Compound	System	Functional	Remark	Shortest nonbonded distance from adsorbate Ga to surface Cl [Å]
GaMe3 adsorbed on Si0.5Ge0.5(100)-(2×1), with one Cl on each dimer atom	non-dissociative adsorption, θ = 0.82 nm⁻²	r2SCAN+rVV10	one random arrangement of the alloy; at best metastable, as a reacted form is lower in r2SCAN+rVV10	2.94